the gas-phase dissociative electron attachment e⁻ + AsH2(NMe2) → AsH2 + NMe2⁻ was studied in PBE0-D3(BJ)//ωB97X-D3(BJ) (remark: not checked against measurements), where its 0 K thermochemical threshold energy equals 1.78 eV.
the gas-phase dissociative electron attachment e⁻ + NEtMe → NEt⁻ + CH3 (parent molecule: ethylmethylaminyl radical) was studied in r2SCAN-D4//ωB97X-D3(BJ) (remark: not checked against measurements), where its 0 K thermochemical threshold energy equals 2.64 eV.
the gas-phase dissociative ionization e⁻ + Ru(allyl)I → Ru(allyl) + I⁺ + 2 e⁻ was studied in CCSD(T)//ωB97X-D3(BJ) (remark: not checked against measurements; includes a large, rough spin-orbit shift), where its 0 K thermochemical threshold energy equals 13.25 eV.
the gas-phase dissociative ionization e⁻ + Ge(dmamp) → Ge + dmamp⁺ (rearranged) + 2 e⁻ (dmamp: 1-dimethylamino-2-methyl-2-propoxo) was studied in r2SCAN-D4//ωB97X-D3(BJ) (remark: not checked against measurements; an atom's spin-orbit lowering may be too small), where its 0 K thermochemical threshold energy equals 9.10 eV.
Within CCSD(T)//ωB97X-D3(BJ), the gas-phase ion-pair formation e⁻ + iPrCpH → C5H5⁻ (SMILES [C]1=CC=CC1) + iPr⁺ + e⁻ (parent molecule: 1-isopropylcyclopentadiene) (remark: not checked against measurements) is found to have a 0 K thermochemical threshold energy of 10.66 eV.
Within B2GP-PLYP-D3(BJ)//ωB97X-D3(BJ), the Br-loss channel forming TiClBr⁻ in DEA to gaseous TiClBr2 (remark: not checked against measurements; a ground state's spin is unsure) is found to have a 0 K thermochemical threshold energy of 2.55 eV.
Within ωB97M-V//ωB97X-D3(BJ), the gas-phase dissociative ionization e⁻ + InMe2Et → InMeEt⁺ + CH3 + 2 e⁻ (remark: not checked against measurements) is found to have a 0 K thermochemical threshold energy of 8.46 eV.
the gas-phase ion-pair formation e⁻ + CMe2 → CMe⁺ + CH3⁻ + e⁻ was studied in CCSD(T)//ωB97X-D3(BJ) (remark: not checked against measurements; a ground state's spin is unsure), where its 0 K thermochemical threshold energy equals 11.88 eV.
the gas-phase dissociative electron attachment e⁻ + GeH(OMe)3 → GeH(OMe)2 + OCH3⁻ was studied in PBE0-D3(BJ)//ωB97X-D3(BJ) (remark: not checked against measurements), where its 0 K thermochemical threshold energy equals 2.27 eV.
the EI fragmentation AlH2(NCO) + e⁻ → [NCO]⁺ + AlH2 + 2e⁻ (gas phase) was studied in CCSD(T)//ωB97X-D3(BJ) (remark: not checked against measurements), where its 0 K thermochemical threshold energy equals 17.04 eV.
the gas-phase dissociative electron attachment e⁻ + EtPO3H2 → CH3CH2PO2OH⁻ + H (parent molecule: ethylphosphonic acid) was studied in r2SCAN-D4//ωB97X-D3(BJ) (remark: not checked against measurements), where its 0 K thermochemical threshold energy equals 0.81 eV.
the gas-phase ion-pair formation e⁻ + Mo(iPrCp)H → MoH⁺ + iPrCp⁻ + e⁻ was studied in PBE0-D3(BJ)//ωB97X-D3(BJ) (remark: not checked against measurements; a ground state's spin is unsure), where its 0 K thermochemical threshold energy equals 9.00 eV.
the gas-phase ion-pair formation e⁻ + Nb(NtBu)Br → NbBr⁻ + NtBu⁺ (rearranged) + e⁻ was studied in B2GP-PLYP-D3(BJ)//ωB97X-D3(BJ) (remark: not checked against measurements; a ground state's spin is unsure), where its 0 K thermochemical threshold energy equals 10.76 eV.
Within PBE0-D3(BJ)//ωB97X-D3(BJ), the gas-phase dissociative electron attachment e⁻ + NbH4 → NbH3⁻ + H (remark: not checked against measurements) is found to have a 0 K thermochemical threshold energy of 1.24 eV.
Within ωB97M-V//ωB97X-D3(BJ), the gas-phase dissociative electron attachment e⁻ + BH(NMe3) → BH⁻ + NMe3 (remark: not checked against measurements; a ground state's spin is unsure) is found to have a 0 K thermochemical threshold energy of 0.92 eV.
the gas-phase electron–SbF2Br collision process yielding the SbFBr⁺ fragment ion, a neutral F atom and 2 free electrons was studied in B2GP-PLYP-D3(BJ)//ωB97X-D3(BJ) (remark: not checked against measurements), where its 0 K thermochemical threshold energy equals 13.00 eV.
the gas-phase ion-pair formation e⁻ + MoO2Cl2(py) → MoO2Cl(py)⁺ + Cl⁻ + e⁻ (py: pyridine) was studied in B2GP-PLYP-D3(BJ)//ωB97X-D3(BJ) (remark: not checked against measurements), where its 0 K thermochemical threshold energy equals 6.62 eV.
Within r2SCAN-D4//ωB97X-D3(BJ), the gas-phase dissociative electron attachment e⁻ + PdCp(OH) → Pd(OH)⁻ + Cp (remark: not checked against measurements; a ground state's spin is unsure) is found to have a 0 K thermochemical threshold energy of 1.15 eV.
Within PBE0-D3(BJ)//ωB97X-D3(BJ), the gas-phase dissociative ionization e⁻ + Hacac → CH3CCHC(O)CH3 + OH⁺ + 2 e⁻ (parent molecule: acetylacetone (enol)) is found to have a 0 K thermochemical threshold energy of 18.07 eV.
the gas-phase dissociative ionization e⁻ + CHClI2 → CClI2 + H⁺ + 2 e⁻ was studied in ωB97M-V//ωB97X-D3(BJ), where its 0 K thermochemical threshold energy equals 17.35 eV.
Within ωB97M-V//ωB97X-D3(BJ), the gas-phase electron-impact ion-pair formation e⁻ + (CuF)2 → CuF⁺ + CuF⁻ + e⁻ (remark: not checked against measurements; unsure, as CCSD(T) disagrees; the double hybrid and the other functionals disagree) is found to have a 0 K thermochemical threshold energy of 10.94 eV.
the gas-phase ion-pair formation e⁻ + SbOCl → SbO⁺ + Cl⁻ + e⁻ was studied in B2GP-PLYP-D3(BJ)//ωB97X-D3(BJ) (remark: not checked against measurements), where its 0 K thermochemical threshold energy equals 7.80 eV.
electron-induced heterolytic cleavage of an isolated CF2ClCF2Cl molecule into CF2Cl⁺ and CF2Cl⁻ ions (parent molecule: 1,2-dichlorotetrafluoroethane) was studied in ωB97M-V//ωB97X-D3(BJ) (remark: not checked against measurements), where its 0 K thermochemical threshold energy equals 10.14 eV.
the gas-phase DEA reaction WO2Br2 + e⁻ → WO2Br + Br⁻ was studied in PBE0-D3(BJ)//ωB97X-D3(BJ) (remark: not checked against measurements), where its 0 K thermochemical threshold energy equals 0.73 eV.